Calculated properties

Formula & System & Theory & Remark & net Ru GPC at 100 °C [atoms/nm²] \\
\hline
thermal ALD of Ru on Ru(0001) from Ru(hfac)2(CO)2, then NH3, then H2 & doses: 10 Pa for 2 s then 100 Pa for 10 s then 100 Pa for 10 s, with 5 s purges, hfac: hexafluoroacetylacetonate & a mean-field microkinetic model on rev-vdW-DF2 (worse than guessing on published processes) & this model missed its lab check; the model has no sink for the precursor's carbon, so any that stays limits growth; no growth of Ru, with solid C favoured; that may be false, as this functional puts deposition too far uphill & 0.021 \\